First-principles data

monoclinic platinum triiodide (PtI3) (space group C2/c), Br_I center, 8f position, fractional coordinates 0.13, 0.43, 0.14, with the compound's decomposition products as reservoirs
functional: r²SCAN+rVV10 with HSE06 band edges
formation energy at the VBM for charge state 0: 0.65 eV

Sn5W8O22 (space group P63/m), W vacancy, site 12i at 0.06 0.22 0.56, in the growth that favours it most
functional: r²SCAN with HSE06 band edges
remark: further charges may be stable
formation energy at the VBM for charge state -2: 7.77 eV
formation energy at the VBM for charge state -3: 9.50 eV
formation energy at the VBM for charge state -4: 11.42 eV

chalcopyrite CuBSe2, H_i center, at the allowed chemical potentials that minimize its formation energy
functional: r²SCAN with HSE06 band edges
formation energy at the VBM for charge state +1: 1.50 eV
formation energy at the VBM for charge state -1: 2.54 eV

cubic ordered InAs0.25P0.75 (space group P-43m), N_P center, at the allowed chemical potentials that minimize its formation energy
functional: r²SCAN+rVV10 with HSE06 band edges
formation energy at the VBM for charge state 0: 1.53 eV
formation energy at the VBM for charge state -1: 3.48 eV

triclinic ordered Hf0.75Zr0.25O2 (space group P1), Cl_O center, lattice site 1a (0.34 0.64 0.6), growth environment most favourable for its incorporation
functional: r²SCAN with HSE06 band edges
formation energy at the VBM for charge state +1: -1.77 eV
formation energy at the VBM for charge state 0: 3.26 eV
formation energy at the VBM for charge state -1: 8.37 eV

24R-silicon carbide (space group R3m), H_i center, at the allowed chemical potentials that minimize its formation energy
functional: r²SCAN with HSE06 band edges
formation energy at the VBM for charge state +1: 1.27 eV
formation energy at the VBM for charge state 0: 3.74 eV
formation energy at the VBM for charge state -1: 5.02 eV

orthorhombic ordered Bi2Se1.5S1.5 (space group Pmc21), Se_S center, 2b site (0.5, 0.45, 0.27), under growth conditions most favorable to the defect
functional: r²SCAN+rVV10 with HSE06 band edges
remark: further charges may be stable
formation energy at the VBM for charge state +2: -0.76 eV
formation energy at the VBM for charge state 0: -0.02 eV

Zn2SnSiN4 (space group Pmn21), interstitial H, in the growth that favours it most
functional: r²SCAN with HSE06 band edges
formation energy at the VBM for charge state +1: -0.41 eV
formation energy at the VBM for charge state 0: 2.12 eV
formation energy at the VBM for charge state -1: 5.28 eV

β-lithium orthotantalate (space group C2/c), Li_i center, at the allowed chemical potentials that minimize its formation energy
functional: r²SCAN with HSE06 band edges
formation energy at the VBM for charge state +1: -3.33 eV
formation energy at the VBM for charge state 0: 1.65 eV

orthorhombic Y4GeO8 (space group Pnma), v_Ge center, at the allowed chemical potentials that minimize its formation energy
functional: r²SCAN with HSE06 band edges
formation energy at the VBM for charge state -4: 12.31 eV

pseudowollastonite-type barium germanate, N_O center, at (0.11, 0.31, 0.75), Wyckoff 8f, defect E_form minimized over allowed chemical potentials
functional: r²SCAN with HSE06 band edges
remark: further charges may be stable
formation energy at the VBM for charge state +2: 1.87 eV
formation energy at the VBM for charge state +1: 2.44 eV
formation energy at the VBM for charge state 0: 2.88 eV
formation energy at the VBM for charge state -1: 5.24 eV

monoclinic Ca2BiF (space group P21/c), v_F center, at the allowed chemical potentials that minimize its formation energy
functional: r²SCAN+rVV10 with HSE06 band edges
formation energy at the VBM for charge state +1: 0.03 eV
formation energy at the VBM for charge state 0: 0.54 eV
formation energy at the VBM for charge state -1: 2.15 eV

MgHg3Te4 (space group P-43m), Li on Mg's site, in the growth that favours it most
functional: r²SCAN+rVV10 with HSE06 band edges
formation energy at the VBM for charge state +1: 0.96 eV
formation energy at the VBM for charge state 0: 0.70 eV
formation energy at the VBM for charge state -1: 0.73 eV

monoclinic Ag2Al2TeS3 (space group C2), N_S center, 2b site (0, 0.74, 0.5), under growth conditions most favorable to the defect
functional: r²SCAN with HSE06 band edges
formation energy at the VBM for charge state 0: 3.22 eV
formation energy at the VBM for charge state -1: 3.44 eV

Y3GaS6 (space group Cmc21), Y vacancy, site 8b at 0.18 0.4 0.09, in the growth that favours it most
functional: r²SCAN with HSE06 band edges
remark: further charges may be stable
formation energy at the VBM for charge state +3: -0.25 eV
formation energy at the VBM for charge state +2: 0.59 eV
formation energy at the VBM for charge state +1: 0.94 eV
formation energy at the VBM for charge state 0: 2.35 eV
formation energy at the VBM for charge state -1: 3.14 eV
formation energy at the VBM for charge state -3: 6.51 eV

tetragonal BaAg2O2 (space group I41/amd), C_O center, atomic chemical potentials pinned by the products of host decomposition
functional: r²SCAN with HSE06 band edges
formation energy at the VBM for charge state +3: 6.89 eV
formation energy at the VBM for charge state +2: 7.63 eV
formation energy at the VBM for charge state +1: 8.73 eV
formation energy at the VBM for charge state 0: 10.26 eV
formation energy at the VBM for charge state -1: 12.53 eV
formation energy at the VBM for charge state -2: 15.23 eV